amorphous InGaZnO4, O atom (neighbours Ga at 1.91 Å (which has 4 O), In at 2.08 Å (5 O), Zn at 2.19 Å (4 O), In at 2.38 Å (3 O); 2.98 Å from the defect) at an O vacancy holding one H (charge -1; as H on metal; the missing O was bonded to 3 In and 1 Zn; nearest metals In at 2.1 Å, Zn at 2.3 Å, In at 2.5 Å, In at 2.8 Å and Ga at 3.0 Å) by HSE06 on r2SCAN geometries (remark: such values missed their lab check; a learned potential made the glass; it may ionize in a larger cell; metals trap two of the electrons, and in HSE06 such forms are almost never as stable as charge +1; includes a lasting rearrangement of the glass) => NQCC C_Q for ¹⁷O 3.70 MHz, electric field gradient asymmetry parameter 0.66
amorphous In-Ga-Zn oxide (In:Ga:Zn = 1:1:2), O atom (bonded to 1 In, 1 Ga and 2 Zn at 1.87 to 2.18 Å), defect-free, quenched sample 1 by LAK on r2SCAN geometries (remark: such values missed their lab check; a learned potential made the glass) => NQCC C_Q for ¹⁷O -2.73 MHz
amorphous Ga2O3 (a-Ga2O3), O atom (bonded to 4 Ga; 3.27 Å from the defect) at an O vacancy (charge +2; the missing O was bonded to 3 Ga; nearest metals Ga at 1.7 Å, Ga at 2.0 Å, Ga at 2.0 Å, Ga at 3.0 Å and Ga at 3.5 Å) by HSE06 on r2SCAN geometries (remark: such values missed their lab check; a learned potential made the glass; includes a lasting rearrangement of the glass) => NQCC C_Q for ¹⁷O 3.48 MHz
a-In–Ga–Zn–O with cation ratio In:Ga:Zn = 2:1:1, O atom (bonded to 4 In; 2.87 Å from the defect) at an O vacancy (charge 0; the missing O was bonded to 3 In and 1 Ga; nearest metals In at 1.8 Å, Ga at 1.9 Å, In at 2.6 Å, In at 3.4 Å and In at 3.6 Å) by LAK on r2SCAN geometries (remark: such values missed their lab check; a learned potential made the glass) => NQCC C_Q for ¹⁷O 2.50 MHz
a-In–Ga–Zn–O with cation ratio In:Ga:Zn = 10:1:1, O atom (bonded to 3 In and 1 Zn; 3.47 Å from the defect) at an O vacancy (charge 0; the missing O was bonded to 3 In; nearest metals In at 1.8 Å, In at 1.8 Å, In at 3.0 Å, In at 3.2 Å and In at 3.5 Å) by LAK on r2SCAN geometries (remark: such values missed their lab check; a learned potential made the glass) => NQCC C_Q for ¹⁷O 2.80 MHz
a-In–Ga–Zn–O with cation ratio In:Ga:Zn = 3:1:2, O atom (bonded to 3 In and 1 Zn; 3.30 Å from the defect) at interstitial H (charge +1; as a hydroxyl; nearest metals In at 2.6 Å, In at 2.7 Å, In at 2.8 Å, Ga at 2.8 Å and In at 2.9 Å) by LAK on r2SCAN geometries (remark: such values missed their lab check; a learned potential made the glass) => NQCC C_Q for ¹⁷O -0.99 MHz
a-In–Ga–Zn–O with cation ratio In:Ga:Zn = 1:2:1, O atom (bonded to 2 In and 1 Ga at 1.81 to 2.11 Å) (the lower in coupling of 2 such), defect-free, quenched sample 2 by LAK on r2SCAN geometries (remark: such values missed their lab check; a learned potential made the glass) => NQCC C_Q for ¹⁷O 4.59 MHz